We ran r2SCAN+rVV10 on one Re atom on free-standing graphene with a six-atom hole (one ring) whose 6 rim atoms are replaced by O (at the transition state for passing through) and found that its distance from the sheet's mid-plane is 0.00 Å, its Bader charge of Re is 0.46 e, its shortest Re-O distance is 2.83 Å and its deformation energy of the sheet is 0.03 eV. When the surface reaction NHN_ads → N<sub>2</sub>_ads + H_ads on single-crystal Rh(211) is calculated with r2SCAN+rVV10//rev-vdW-DF2 (remark: the same calculation in rev-vdW-DF2 missed its lab check; the barrier may be far too high, as the path may not begin at the reactant's lowest pose; the slab's lower magnetic state isn't used), the activation barrier from the adsorbed reactant is 0.97 eV. We ran r2SCAN+rVV10 on Si in place of Hf at the 180° domain wall on (010) in polar orthorhombic (Pca21) HfO2 (with the tetragonal pattern kept and the polar layers in register, at -1% biaxial strain across the polar axis, charge 0, defect at (0, 0, 0) of the non-polar parent's cell, one defect per 53 Å² of wall, wall moving with oxygen staying in its cation tetrahedron) (remark: not checked against measurements) and found that its barrier for the same area of wall without the defect is 0.213 eV. When the arsenic-oxygen pair (As<sub>Si</sub>–O<sub>i</sub>) in Si (charge +1, Cs symmetry, atom: the defect's O, with 2 Si as neighbours) is calculated with r2SCAN meta-GGA, the single-atom (Einstein) wavenumber (stiffest axis, with all other atoms held) is 1029 cm-1, the single-atom (Einstein) wavenumber (middle axis, with all other atoms held) is 206 cm-1 and the single-atom (Einstein) wavenumber (softest axis, with all other atoms held) is 137 cm-1. When the reaction Ru(PhEt)(Et-chd) → Ru(PhEt)* + Et-chd (with further changes of bonds; Ru(PhEt)(Et-chd) = (1-ethyl-1,4-cyclohexadiene)(ethylbenzene)ruthenium) on non-crystalline SiO<sub>2</sub> with 4.1 surface OH groups per square nanometer (lateral cell area: 1.45 nm²) is calculated with HSE06-D3(BJ)//r2SCAN+rVV10 (remark: not checked against measurements; one patch of a glass that a learned potential made; other bonds change too; the slab has a lower form), the reaction energy (from the separated reactants to the separated products) is 0.71 eV. When the reaction Hf(NMe2)4 → Hf(NMe2)3* + NMe2* (Hf(NMe2)4 = tetrakis(dimethylamido)hafnium) on non-crystalline Ta<sub>2</sub>O<sub>5</sub> with 4.7 surface OH groups per square nanometer (1.27 nm² supercell, gas pressure 10 Pa) is calculated with transition-state theory on ωB97M-V//r2SCAN+rVV10 (remark: r2SCAN+rVV10 missed its lab check on sticking probabilities; crowded by its periodic images; one patch of a glass that a learned potential made; the product can fall back, so it assumes a further step that takes 1 s; the slab has a lower form; with estimated vibrations), the log10 of the net rate per site in s⁻¹, ignoring competing reactions (150 °C) is -5.1, the log10 of the net rate per site in s⁻¹, ignoring competing reactions (250 °C) is -4.3, the log10 of the net rate per site in s⁻¹, ignoring competing reactions (350 °C) is -5.1 and the log10 of the net rate per site in s⁻¹, ignoring competing reactions (450 °C) is -7.2. We ran binary-encounter-Bethe (BEB) theory on Hartree-Fock orbitals with an ωB97M-V threshold on gaseous CoH(CO)4 (name: tetracarbonylhydridocobalt) (remark: not checked against measurements; its ionization threshold is unsure; Hartree-Fock's electronic state may differ from DFT's) and found that its peak total electron-impact ionization cross section is 13.4 Å² and its electron energy at the peak of the ionization cross section is 106 eV. When a parallel bilayer of MoSe2 in AbA BcB stacking (at -1% biaxial strain, sites lettered from the bottom, anions in capitals) is calculated with HSE06 on r2SCAN+rVV10 geometries (remark: not checked against measurements), the theoretical band gap is 1.88 eV. We ran r2SCAN+rVV10 on SiHMe3 adsorbed on β-Si3N4(0001) with 6.0 NH2 and 6.0 NH per nm² (adsorbed as the whole molecule, 0.67 per square nanometre) (remark: not checked against measurements) and found that its adsorption energy (negative if bound) is -0.42 eV. We ran ωB97M-V//ωB97X-D3(BJ) on the gas-phase dissociation RuI2(CO)3⁺ (rearranged) → RuI(CO)3⁺ + I (remark: not checked against measurements) and found that its dissociation energy at 0 K is 1.56 eV. We ran r2SCAN-D4/SMD//B3LYP-D4 on Si–N bond cleavage by HF together with H<sub>3</sub>O⁺ in the silicon nitride cluster model Si(NHSiH<sub>3</sub>)(NH<sub>2</sub>)<sub>2</sub>-NHSiH<sub>3</sub> in aqueous solution (explicit solvation by 3 extra waters, 1 molar etchant in preassociated form, associative channel, distinct from the lowest channel identified) (remark: this method missed its lab check; ωB97M-V's Si-N barriers are far below those from measured etch rates) and found that its Gibbs energy barrier at 25 °C (largest rise from the reactants or any minimum reached first) is 49.6 kJ/mol. We ran transition-state theory on HSE06-D3(BJ)//r2SCAN+rVV10 on the reaction H* + H* → H2(g) (recombinative desorption) at neighbouring atoms of two dimers in one row (Ge-H and Ge-H) on otherwise clean Si(001)-2×1, with its top two layers of Ge (2.36 nm² slab cell) (remark: r2SCAN+rVV10 missed its lab check on barriers; the reference surface relaxed to a lower form) and found that its log10 of the rate constant of crossing the barrier in s⁻¹ (400 °C) is 2.7, its log10 of the rate constant of crossing the barrier in s⁻¹ (600 °C) is 5.1, its log10 of the rate constant of crossing the barrier in s⁻¹ (800 °C) is 6.7 and its log10 of the rate constant of crossing the barrier in s⁻¹ (1000 °C) is 7.7.